{"formula": "RhAsP", "sg": "P21/c", "xc": "HSE06+SOC", "electrical conductivity per relaxation time σ/τ of the undoped material in its most conductive direction at 600 K [×10¹⁸ per Ω m s]": 0.0061, "electrical conductivity per relaxation time σ/τ of the undoped material in its most conductive direction at 900 K [×10¹⁸ per Ω m s]": 0.18, "electrical conductivity divided by relaxation time (undoped, second-best conducting axis, 600 K) [×10¹⁸ per Ω m s]": 0.0048, "electrical conductivity divided by relaxation time (undoped, second-best conducting axis, 900 K) [×10¹⁸ per Ω m s]": 0.14, "electrical conductivity divided by relaxation time (undoped, third-best conducting axis, 600 K) [×10¹⁸ per Ω m s]": 0.0032, "electrical conductivity divided by relaxation time (undoped, third-best conducting axis, 900 K) [×10¹⁸ per Ω m s]": 0.098}